DFT results

Within LAK on r2SCAN geometries, an O atom (bonded to 1 In, 1 Ga and 2 Zn at 1.83 to 2.49 Å) in amorphous InGaZnO4 of low density (5.53 g/cm³) (defect-free, quenched sample 6) (remark: such values missed their lab check; a learned potential made the glass) is found to have a quadrupole coupling C_Q of ¹⁷O of 3.91 MHz.